Simulation summary

AsGa, Li interstitial, charge +1, atom: As with 4 Ga at 2.48 to 2.50 Å and 1 Li at 2.50 Å, 2.5 Å from the defect / r²SCAN ΔSCF (remark: such values missed their lab check; one k-point can split like atoms by about 0.3 eV) / core-level As 3d binding-energy shift (relative to the perfect crystal): 0.35 eV / initial-state part of the As 3d shift (relative to the perfect crystal): 0.36 eV / final-state (screening) part of the As 3d shift (relative to the perfect crystal): -0.01 eV